The (001) surface of Fe4Pt3Pd2 (C2/m) (23.0 Å film) was studied in r2SCAN, where its calculated band gap E_g equals 0.00 eV. Within optB86b-vdW, intermetallic Ag12Ga3Sn (P4/mmm) (remark: doubtful: the k-mesh, or the interpolation on it, may be too coarse) is found to have a DOS near E_F (about ±0.4 eV) of 0.350 states/eV per atom.